Simulation summary

hexagonal Au2Rb in P6/mmm, no. 191 / r²SCAN / bulk modulus: 34 GPa